Simulation summary

At the r2SCAN+rVV10 level, a surface Ir atom (bonded to 9 Ir, and to C of the adsorbate; 0.1 Å above the adsorbate-free surface's top heavy atom; one of 2 alike) beside reacted RuCp2 (split into C10H8Ru (on Ir) and 2 × H (on Ir)) on bare Ir(111) slab (surface concentration Γ = 0.98 nm⁻²) (remark: other products may be lower) shows a minimum bond distance r_min(Ir–Ir) of 2.71 Å, an upper end of the Ir–Ir bond-length range of 2.73 Å and an interatomic distance of the Ir-C bond (substrate to adsorbate) of 1.98 Å.